DFT results

NiPtTe2 (P-3m1) by PET-OMat-S (machine-learned potential) → C44 21.44 GPa, VRH Poisson's ratio 0.385, polycrystalline longitudinal elastic wave velocity vl 3.634 km s⁻¹, polycrystalline transverse sound velocity 1.570 km s⁻¹, Debye temperature from elastic wave velocities 193.3 K
ordered Ge0.5Si0.5O2 (Cmmm), +0.8% biaxial strain in the (001) plane by HSE06@PBE → calculated smallest direct gap 4.934 eV
PbSb (P4/mmm) by optB88-vdW → mean atomic volume 33.4 Å^3/atom
Mg2Cd2Zn3Se7 (R3m) by RPBE → calculated band gap Eg 1.08 eV
Ga2Al3As4Sb (R3m) by PBE0 → calculated smallest direct gap 1.757 eV
ZrPtSi (F-43m), -1% biaxial strain in the (001) plane by GGA-PBE → total energy per atom referenced to zero strain 2.633 meV per atom, ⟨σ∥⟩ (tension positive) -2.095 GPa
WPO5 (Pnma), +1% biaxial strain in the (001) plane, other dimensions held by GGA-PBEsol → avg. NN distance rNN 1.632 Å, minimum first-shell distance around W 1.871 Å, largest W–ligand distance in the first coordination shell 2.024 Å
ordered Sc0.5Al0.5N (P4/mmm) by GGA-PBEsol (remark: doubtful) → low-frequency dielectric constant 68.3
bcc Fe, at 2 GPa by GGA-PBE → total magnetic moment per atom 2.17 Bohr magnetons per atom; vs observed: Fe (Im-3m) at ambient pressure: saturation moment per atom 2.22 μB (ground state)
Bi2Ti2O7 (Fd-3m) by r²SCAN → calculated band gap Eg 3.06 eV; vs observed: band gap 2.8 eV (pyrochlore, approximate)
TiTaNbC3 (P3m1) by GGA-PBE → near-Fermi-level density of states (DOS, window half-width ≈ 0.4 eV) 0.316 states/eV per atom
TaV2NbSi4 (Pmmm), at 8 GPa by GGA-PBEsol → lattice parameter a 3.339 Å, lattice constant b 4.310 Å, lattice constant c 7.508 Å, ρ 7.501 g/cm^3, avg. NN distance rNN 2.511 Å, minimum first-shell distance around Si 2.509 Å